DFT results

PBE0-D3(BJ) gives the gas-phase reaction BH2(tBu) → BH3 + Me2C=CH2 a modulus of the imaginary harmonic frequency of the transition structure of 473 cm⁻¹, a transition-state C-H bond length (bond being broken) of 1.742 angstrom, a transition-state B-C bond length (bond being broken) of 1.755 angstrom and a d(B-H) of the forming bond in the transition state of 1.235 angstrom.
PBE0-D3(BJ) gives the gas-phase reaction Ir(thd)(CO)2 + H2 → IrH(CO)2 + Hthd (thd: 2,2,6,6-tetramethyl-3,5-heptanedionato) a modulus of the imaginary harmonic frequency of the transition structure of 250 cm⁻¹, a breaking H-H bond length in the transition state of 0.852 angstrom, a transition-state Ir-O bond length (bond being broken) of 2.760 angstrom, a d(O-H) of the forming bond in the transition state of 1.666 angstrom and a d(Ir-H) of the forming bond in the transition state of 1.796 angstrom.
PBE0-D3(BJ) predicts that the gas-phase reaction BCl2(O2CH) → BHCl2 + CO2 has a modulus of the imaginary harmonic frequency of the transition structure of 495 cm⁻¹, a transition-state C-H bond length (bond being broken) of 1.583 angstrom, a transition-state B-O bond length (bond being broken) of 1.611 angstrom and a d(B-H) of the forming bond in the transition state of 1.293 angstrom.
PBE0-D3(BJ) gives the gas-phase reaction SiH2(NEt2)2 + NH3 → SiH2(NH2)(NEt2) + HNEt2 a modulus of the imaginary harmonic frequency of the transition structure of 1302 cm⁻¹, a transition-state N-H bond length (bond being broken) of 1.346 angstrom, a transition-state Si-N bond length (bond being broken) of 1.899 angstrom, a d(N-H) of the forming bond in the transition state of 1.246 angstrom and a d(Si-N) of the forming bond in the transition state of 2.032 angstrom.
PBE0-D3(BJ) predicts that the gas-phase reaction ZnMe(NHiPr) → ZnMe(NH2) + propene has a modulus of the imaginary harmonic frequency of the transition structure of 1029 cm⁻¹, a transition-state C-H bond length (bond being broken) of 1.721 angstrom, a transition-state N-C bond length (bond being broken) of 1.553 angstrom and a d(N-H) of the forming bond in the transition state of 1.146 angstrom.
PBE0-D3(BJ) predicts that the gas-phase reaction Y(EtCp)3 + NH3 → Y(EtCp)2(NH2) + EtCpH has a modulus of the imaginary harmonic frequency of the transition structure of 737 cm⁻¹, a transition-state N-H bond length (bond being broken) of 1.561 angstrom, a transition-state Y-C bond length (bond being broken) of 3.658 angstrom, a d(C-H) of the forming bond in the transition state of 1.262 angstrom and a d(Y-N) of the forming bond in the transition state of 2.268 angstrom.
PBE0-D3(BJ) gives the gas-phase reaction Pt(MeCp)Me3 + NH3 → PtMe3(NH2) + MeCpH a modulus of the imaginary harmonic frequency of the transition structure of 167 cm⁻¹, a transition-state N-H bond length (bond being broken) of 1.756 angstrom, a transition-state Pt-C bond length (bond being broken) of 3.186 angstrom, a d(C-H) of the forming bond in the transition state of 1.154 angstrom and a d(Pt-N) of the forming bond in the transition state of 2.079 angstrom.
PBE0-D3(BJ) gives the gas-phase reaction AlH2(iPr-amd) → AlH2(CH3) + CH3CH(CH3)NCNCH(CH3)CH3 (iPr-amd: N,N'-diisopropylacetamidinate) (remark: a bond opens before this saddle, over an unknown barrier) a ν‡ (magnitude of the imaginary frequency) of 430 cm⁻¹, a breaking C–C bond length in the transition state of 2.124 angstrom, a breaking Al-N bond distance at the TS of 3.606 angstrom and an Al–C distance in the transition state, forming bond of 2.101 angstrom.
PBE0-D3(BJ) predicts that the gas-phase reaction Ta(tBu)F4 → TaHF4 + Me2C=CH2 has a modulus of the imaginary harmonic frequency of the transition structure of 514 cm⁻¹, a transition-state C-H bond length (bond being broken) of 1.581 angstrom, a transition-state Ta-C bond length (bond being broken) of 2.481 angstrom and a d(Ta-H) of the forming bond in the transition state of 1.801 angstrom.
PBE0-D3(BJ) predicts that the gas-phase reaction SnH3(hmds) → SnH2 + SiMe3(NHSiMe3) (hmds: bis(trimethylsilyl)amido) has a modulus of the imaginary harmonic frequency of the transition structure of 1378 cm⁻¹, a transition-state Sn-H bond length (bond being broken) of 1.758 angstrom, a transition-state Sn-N bond length (bond being broken) of 2.238 angstrom and a d(N-H) of the forming bond in the transition state of 1.602 angstrom.
PBE0-D3(BJ) gives the gas-phase reaction BH2(NEt2) → BH3 + EtN=CHMe a modulus of the imaginary harmonic frequency of the transition structure of 240 cm⁻¹, a transition-state C-H bond length (bond being broken) of 2.033 angstrom, a transition-state B-N bond length (bond being broken) of 1.684 angstrom and a d(B-H) of the forming bond in the transition state of 1.241 angstrom.
PBE0-D3(BJ) gives the gas-phase reaction Sn(NiPr2)4 → Sn(NHiPr)(NiPr2)3 + propene a modulus of the imaginary harmonic frequency of the transition structure of 1078 cm⁻¹, a transition-state C-H bond length (bond being broken) of 1.685 angstrom, a transition-state N-C bond length (bond being broken) of 1.574 angstrom and a d(N-H) of the forming bond in the transition state of 1.150 angstrom.